{"compound": "methylated amorphous SiO2 (a model of SiOCH), with 2.8 Si-CH3 and 1.4 OH per nm²", "system": "reaction O-[C6H15Si]* + Ru(EtCp)2 → O-Ru(EtCp)* + [C6H15Si]EtCp (Ru(EtCp)2 = bis(ethylcyclopentadienyl)ruthenium) at a full inhibitor layer of butyl(dimethylamino)dimethylsilane (bound by SiMe2(nBu)(NMe2) + H* → SiC6H15* + C2H7N; 0.7 per nm²), 1.45 nm² cell", "method": "optB88-vdW//r²SCAN+rVV10", "remark": "not checked against measurements; one patch of a glass that a learned potential made; the slab may have a lower form", "final-state energy with products adsorbed, relative to reactants at infinite separation [eV]": 2.17, "reaction energy from the separated reactants to the separated products [eV]": 3.51}
{"compound": "splitting of an adsorbed SiC species into atomic C and atomic Si, both adsorbed on Mo(110)", "method": "optB88-vdW//rev-vdW-DF2", "remark": "not checked against measurements", "ΔrE for separately adsorbed species [eV]": -0.32}
{"compound": "elementary step RuO2* → RuO* + O* on Si-covered Ru(0001) with 15.7 preadsorbed Si atoms per nm²", "system": "simulation cell of 1.02 nm² in the surface plane", "method": "RPBE//rev-vdW-DF2", "remark": "this method puts whole depositions too far uphill; the layer is metastable", "ΔrE for separately adsorbed species [eV]": -0.35}
{"compound": "SiFI(ads) → SiI(ads) + F(ads) on Si-terminated C54-phase TiSi2(111)", "method": "rev-vdW-DF2", "remark": "not checked against measurements", "ΔrE for separately adsorbed species [eV]": 0.22}
{"compound": "dimer-reconstructed Si(100)-(2×1) surface with each dimer atom capped by one Br", "system": "etch step (*Si)2SiBr2 → the surface without it + SiBr2(g) (SiBr2 leaving; once the site has reacted with 1 Br2), lateral cell area of 1.18 nm²", "method": "HSE06-D3(BJ)//r²SCAN+rVV10", "remark": "r2SCAN+rVV10 missed its lab check on desorption; includes the strain of a crowded layer; one ligand starts as a bridge to another atom", "reaction energy including product desorption [eV]": 1.16}
{"compound": "bare W(110)", "system": "reaction MoO2Cl2 → MoO2Cl2* (between the inhibitors) at a full inhibitor layer of pyridine (bound by pyridine → C5H4N* + ½ H2; 4.7 per nm²), 1.48 nm² cell", "method": "optB88-vdW//r²SCAN+rVV10", "remark": "not checked against measurements; the inhibitors move aside, over an unknown barrier", "final-state energy with products adsorbed, relative to reactants at infinite separation [eV]": -0.91}
{"compound": "reaction Ir(MeCp)(chd)* + O* → Ir(MeCp)* + cyclo[CH(O)CHCH2CH2CHCH]* on Ir(211)", "system": "chd: 1,3-cyclohexadiene", "method": "optB88-vdW//rev-vdW-DF2", "remark": "this method puts whole depositions too far uphill", "ΔrE for separately adsorbed species [eV]": 0.00}
{"compound": "acac loss from adsorbed SiCl2OC(CH3)(CHC(CH3)(O)), giving acac* + SiCl2*, on Ni/Si-terminated NiSi(111)", "system": "acac: acetylacetonate", "method": "r²SCAN+rVV10//rev-vdW-DF2", "remark": "not checked against measurements; the surface itself rearranges", "ΔrE for separately adsorbed species [eV]": 0.20}
{"compound": "CH3N(ads) → CH3(ads) + N(ads) on Si-terminated tetragonal MoSi2(112)", "method": "rev-vdW-DF2", "remark": "not checked against measurements; the surface itself rearranges", "ΔrE for separately adsorbed species [eV]": -0.69}
{"compound": "amorphous Si3N4, surface groups: 4.3 NH2/nm² + 4.3 NH/nm²", "system": "reaction [C4H10N]H* + HfCp(NMe2)3 → [C4H10N]Hf(C5H5)(NMe2)2* + HNMe2 (HfCp(NMe2)3 = (cyclopentadienyl)tris(dimethylamido)hafnium) at a full inhibitor layer of butylamine (bound by BuNH2 → C4H11N*; 1.7 per nm²), lateral cell area: 1.16 nm²", "method": "optB88-vdW//r²SCAN+rVV10", "remark": "not checked against measurements; a product has no bond to the surface, and might desorb; its edge-sharing tetrahedra may be unusually reactive; one patch of a glass that a learned potential made; other bonds change too; the slab has a lower form", "final-state energy with products adsorbed, relative to reactants at infinite separation [eV]": -0.94, "reaction energy from the separated reactants to the separated products [eV]": -0.48}
{"compound": "Si3H8* + Cl* → SiH3SiH2SiH2* + HCl* on Si-terminated TaSi2(10-12)", "method": "RPBE//rev-vdW-DF2", "remark": "not checked against measurements", "ΔrE for separately adsorbed species [eV]": 0.43}
{"compound": "BO* → B* + O* on Si-terminated tetragonal WSi2(112)", "method": "RPBE//rev-vdW-DF2", "remark": "not checked against measurements; an adsorbed atom has sunk below the surface; the surface itself rearranges", "ΔrE for separately adsorbed species [eV]": 0.47}
{"compound": "dissociation of Al(N(CH3)2)Cl* into AlCl* and N(CH3)2* on Al/Co-terminated CoAl(110)", "method": "RPBE//rev-vdW-DF2", "remark": "this method puts whole depositions too far uphill", "ΔrE for separately adsorbed species [eV]": 0.33}
{"compound": "reaction Ti(CH3CH(CH3)O)4* + H* → Ti(CH3CH(CH3)O)3* + CH3CH(CH3)OH* on N/Ti-terminated TiN(100)", "method": "rev-vdW-DF2", "remark": "this method puts whole depositions too far uphill", "ΔrE for separately adsorbed species [eV]": 1.48}
{"compound": "reaction Rh(EtCp)(chd)* → Rh(cyclo[CH2CHCHCHCHCH])(EtCp)* + H* on Rh(111)", "system": "chd: 1,3-cyclohexadiene", "method": "r²SCAN+rVV10//rev-vdW-DF2", "remark": "this method puts whole depositions too far uphill; the slab's lower magnetic state isn't used", "ΔrE for separately adsorbed species [eV]": -2.59}
{"compound": "decomposition of adsorbed CH3C(C)(CH3)NH2 to adsorbed CH3C(C)CH3 and adsorbed NH2 on the Ni(111) surface", "method": "rev-vdW-DF2", "remark": "not checked against measurements", "ΔrE for separately adsorbed species [eV]": -0.17}